First-principles data

- a-La2Si2O7, one H2O molecule, most favorable site in one cell, center to nearest glass atom 2.52 Å before insertion, shortest contact after insertion 1.66 Å for H–O, no thermal motion: r2SCAN+rVV10 (remark: a learned potential made the glass; for the intact gas, which may also react with the glass) ω_harm of the guest (highest mode, fixed host) 3360 1/cm, 2nd highest guest harmonic frequency in the frozen-host approximation 3190 1/cm, 3rd highest harmonic vibrational wavenumber of the guest in the rigid glass 1660 1/cm, harmonic vibrational frequency of the guest's 4th highest mode with the glass atoms frozen 820 1/cm, harmonic vibrational frequency of the guest's 5th highest mode with the glass atoms frozen 750 1/cm, harmonic vibrational frequency of the guest's 6th highest mode with the glass atoms frozen 690 1/cm
- a-TiSi2O6, one Kr atom, most favorable site in one cell, center to nearest glass atom 3.05 Å before insertion, shortest contact after insertion 3.16 Å for Kr–O, no thermal motion: r2SCAN+rVV10 (remark: a learned potential made the glass) ω_harm of the guest (highest mode, fixed host) 80 1/cm, 2nd highest guest harmonic frequency in the frozen-host approximation 50 1/cm, 3rd highest harmonic vibrational wavenumber of the guest in the rigid glass 40 1/cm